- Cs₂TlPo₆ (space group I4/mmm): r2SCAN+rVV10 volume per atom 44.5 Å3/atom
- LuCl₃ (space group P6₃/mmc): HSE06+D3 calculated minimum vertical gap between the valence and conduction bands 4.71 eV, mass density 3.87 g/cc, energy relative to competing phases 108 meV atom⁻¹; vs expt.: LuCl3 (C2/m): density = 3.98 g/cm³ (given as specific gravity)
- Sr₂Be₂AsP₃ (space group Imm2): HSE06 calculated VBM–CBM gap 0.42 eV
- La₅ThAl₂ (space group Amm2): r²SCAN magnetic moment 0.00 Bohr magnetons per atom
- K2SnS3 (space group Cmcm): r2SCAN+rVV10 formation enthalpy -1.06 eV/atom
- KMo₃S₃ (space group P6₃/m): r2SCAN+rVV10, for the best-conducting or the mean polarisation photon energy at which the imaginary part of the interband dielectric function reaches 1 (highest-conductivity polarization or polarization average) 2.04 eV, lowest plasmon energy for the most conductive or the average polarisation 0.85 eV
- Pb₄AsSe₃ (space group R-3m): r2SCAN with the coupling to phonons linear specific heat coefficient at the r2SCAN level 16.87 mJ/(mol K²)
- rock-salt ThC (space group Fm-3m): r2SCAN+rVV10 magnetic moment 0.00 Bohr magnetons per atom